First-principles data

We ran r²SCAN on NaCl-type LaTe(100) surface and found that its surface energy is 0.42 J/m².

When monoclinic As₂Se₂S(001) surface (C2/m) is calculated with r²SCAN+rVV10, the surface energy is 0.26 J/m².